r²SCAN+rVV10 gives ordered Hg0.6Zn0.4Se0.8S0.2 in Imm2 a calculated density of 7.04 g/cm³, an energy relative to competing phases of 59 meV per atom and a cohesive energy of 2.40 eV atom⁻¹.

a search for surface states (r²SCAN) gives geikielite (magnesium titanate) (remark: may differ on a face or cut of like energy) a calculated extension of empty surface states into the gap from the conduction band edge of 0.00 eV, a calculated in-gap extent of occupied surface states above the bulk VBM of 0.44 eV and a calculated total extent of surface states into the band gap of 0.44 eV.

r2SCAN predicts that a (0001) slab of ε-Hf3N2 (slab: large) has a r2SCAN-calculated fluorine adsorption energy ΔE_F of -2.942 eV.

PBEsol gives Sc31ZrAg32 in Im-3m a calculated bandgap of 0.0 eV.

r2SCAN gives a (11-22) slab of Sc5Sn3 in P6_3/mcm a work function of 3.7 eV.

r2SCAN predicts that the (101) surface of L10 CoPt in P4/mmm has a r2SCAN-calculated oxygen adsorption energy ΔE_O of 0.11 eV, a r2SCAN-calculated carbon adsorption energy ΔE_C of 2.42 eV and a carbon adsorption energy minus oxygen adsorption energy with the r2SCAN meta-GGA functional of 2.307 eV.

r²SCAN+rVV10 gives a (110) slab of CuZn2GaTe4 in I-42m a surface energy σ of 0.5 J m-2.

r2SCAN predicts that RbTbSe4 in P4/nbm has a volume per atom of 28 Å³ per atom.

r2SCAN gives Zr3NiAs2 in Pnma a calculated density of 7.43 g/cm³, an energy relative to competing phases of 19 meV per atom, a cohesive energy of 5.62 eV atom⁻¹ and a density of states at the Fermi level of 0.53 per eV per atom.

HSE06 gives In2S5 in C2/m a calculated minimum direct energy gap of 1.45 eV.

r²SCAN+rVV10 gives Ag8Hg7MoSb8Se16 in P1 a modulus of rigidity (G) of 7 GPa and an elastic modulus of 18 GPa.

HSE06 with spin-orbit coupling predicts that HfSe5 in Cmcm has a HSE06 band gap including spin–orbit coupling of 0.15 eV.

r2SCAN gives a (100) slab of CdInAsS in Pmn2_1 a surface energy σ of 0.5 J m-2.

optB86b-vdW gives Fe2P-type Pt2Ge in P-62m a volume per atom of 16 Å³ per atom.

the study of a defect in HSE06 (with r²SCAN's lattice and size correction) gives N on Al's site in CdAlSbSe in R3m a HSE06 donor charge transition level below the conduction band minimum of 1.18 eV, a HSE06 acceptor ionisation energy of the defect, measured from the top of the valence band of 1.16 eV and a HSE06 trap depth of the deepest defect level, relative to the nearest band edge of 0.12 eV.

r2SCAN gives a (210) slab of NbGe in P2_13 a surface energy σ of 1.9 J m-2.

r²SCAN+rVV10 gives the (0001) surface of Ni2SnSe3 in P-3m1 a work function of 4.9 eV.

r²SCAN+rVV10 gives Na3Ti2Si2O8(PO4) in Cc a net magnetic moment μ of 0.0 μB/atom.

r2SCAN gives Ti2TcCo in Fm-3m a largest local moment of 1.00 μ_B, a net magnetization of 0.00 T, an absolute value of the spin polarization at EF of 0.00 % and an energy of the lowest non-ferromagnetic order relative to the ferromagnetic state of -27 meV per magnetic atom.

r2SCAN gives titanium(IV) sulfite in P-3 (treated as non-magnetic) an E_f of -1.8 eV atom⁻¹.

the study of a defect (r²SCAN, against HSE06's band edges) predicts that Sb on Ti's site in Ga2Ti2O7 in P21/c has a defect formation energy for a midgap Fermi level, minimized over the allowed atomic chemical potentials of 0.56 eV.

r²SCAN+rVV10 gives LuBiTe3 in R-3m a net magnetic moment μ of 0.0 μB/atom.

r2SCAN gives a (11-20) slab of ordered Ba0.5Ca3.5Ta6O19 in R3 a surface energy σ of 1.0 J m-2.

When Bi4GeTe7 (P-3m1) is measured, the density is 7.638 g/cm³ (trigonal, calculated from lattice parameters). r²SCAN+rVV10 predicts that Bi4GeTe7 in P-3m1 has a calculated density of 7.42 g/cm³, an energy relative to competing phases of 13 meV per atom and a cohesive energy of 2.85 eV atom⁻¹.